Computed values

- ordered Zr<sub>0.5</sub>Ti<sub>0.5</sub>PtSi [Pmc2<sub>1</sub>], Cu at the Pt position (next to 2 Pt, 4 Si, 4 Ti and 2 Zr), 1 in every 8 substituted: GGA-PBEsol D(E) averaged from about 0.4 eV below to about 0.4 eV above E<sub>F</sub> 0.427 states/eV per atom
- W4Se3Te5 [Cm]: rev-vdW-DF2 formation enthalpy -0.22 eV per atom
- ordered Si<sub>0.5</sub>Ge<sub>0.25</sub>Sn<sub>0.25</sub> (010) [Fmm2], H-terminated 9.7 Å slab: GGA-PBEsol excess energy per unit surface area vs. the bulk and free H<sub>2</sub> molecules 0.287 J m-2
- Ni<sub>5</sub>GeS<sub>2</sub> [I4/mmm], neutral Ni-on-Ge antisite, relative to the pure elements, supercell of 32 atoms: DFT-LDA (remark: doubtful: it includes the strain energy of another functional's geometry) formation energy E<sub>f</sub> 1.94 eV
- Mg2Sc4Sn3Si [Amm2]: PET-OMat-S (machine-learned potential) shear sound speed (polycrystalline) 2.997 km/s, Debye temperature Θ<sub>D</sub> from the average sound velocity 351.9 K
- TiVSn2S8 [P2/m]: r2SCAN+D3(BJ) net spin moment 0.09 μB per atom
- PbO (001) [P2<sub>1</sub>2<sub>1</sub>2<sub>1</sub>], 13.0 Å thick: r2SCAN+rVV10 electron affinity χ 2.80 eV
- GaBiSe<sub>3</sub> [P2<sub>1</sub>/m]: GGA-PBEsol a 7.671 angstrom, lattice constant b 3.901 angstrom, lattice parameter c 10.03 angstrom, volumetric mass density 5.710 g/cm^3, mean NN distance 2.560 angstrom, interaxial angle β in the conventional cell 92.74 degrees
- IrCeGe<sub>3</sub> (100) [I4mm], 8.7 Å thick: PET-OMat-S (machine-learned potential) surface energy per unit area 0.85 J m-2
- Ga<sub>4</sub>SrO<sub>7</sub> [C2/c], Hg at the Ga position (site 1 of 2), 1 in every 8 substituted: r2SCAN meta-GGA substitutional energy 6.03 eV
- Mo<sub>3</sub>NbS<sub>4</sub>Se<sub>4</sub> [Pmm2], Br at the S position (next to 3 Mo), 1 in every 16 substituted: PET-OMat-S (machine-learned potential) (remark: doubtful: it includes the strain energy of another functional's geometry) substitutional energy 0.86 eV
- Al<sub>3</sub>NiPtRh [P4mm]: r2SCAN meta-GGA a 2.931 angstrom, lattice parameter c 9.174 angstrom
- HgK<sub>2</sub>GeSe<sub>4</sub> [I-42m]: GGA-PBEsol isotropic shear modulus μ (Hill approximation) 11.05 GPa, Young's modulus (Voigt–Reuss–Hill average) 28.58 GPa, C<sub>11</sub> 38.54 GPa, C<sub>12</sub> 13.90 GPa, C<sub>13</sub> 9.60 GPa
- Ag<sub>2</sub>RhMg<sub>6</sub> (0001) [P-3m1], 8.7 Å thick: r2SCAN meta-GGA computed VBM–CBM gap 0.00 eV
- AgScTe<sub>2</sub> [P-42<sub>1</sub>m]: r2SCAN meta-GGA volume per atom 26.9 Å³/atom
- PbC<sub>4</sub>O<sub>4</sub> [I4<sub>1</sub>/amd], neutral C-site vacancy (2-fold site), supercell size: 36 atoms: mBEEF total magnetic moment per cell 2 μ_B, maximum spin magnetic moment on a single atom 0.832 μ_B
- HfNi<sub>2</sub>Ge<sub>2</sub> [P4/nmm]: r2SCAN meta-GGA a 3.765 angstrom, lattice parameter c 10.19 angstrom
- Sc5SeS4 [R-3m], Te substituting for Se, 1 in 4: HSE06 hybrid DFT (remark: doubtful: it includes the strain energy of another functional's geometry) substitutional energy 1.18 eV
- Al<sub>2</sub>NiCoIr<sub>2</sub>Zr<sub>2</sub> [P-4m2], Ag at the Ni position, 1 in every 4 substituted: PBEsol+DMFT largest local d moment surviving at long times in the paramagnet 0.823 μ_B, maximum equal-time d-shell moment 1.558 μ_B
- Cd<sub>4</sub>GeSe<sub>6</sub> [Cc]: r2SCAN meta-GGA a 13.00 angstrom, lattice constant b 7.503 angstrom, lattice parameter c 13.01 angstrom
- AuInTe2 [Pccm], sheet, 4 layers: TASK electron affinity χ 4.04 eV
- Au6Ag5In [Immm], (001) surface, 18.2 Å film: HSE06 hybrid DFT computed VBM–CBM gap 0.00 eV
- Al<sub>7</sub>Ag<sub>4</sub>Ca<sub>3</sub> [P-1], neutral Al-site vacancy (10-fold site), supercell size: 28 atoms: GGA-PBEsol D(E) averaged from about 0.4 eV below to about 0.4 eV above E<sub>F</sub> 0.428 states/eV per atom
- K3ScCl6 [R-3], Ti substituting for Sc, 1 in 4: DFT-LDA total magnetic moment per cell 1 μ_B, maximum spin magnetic moment on a single atom 0.898 μ_B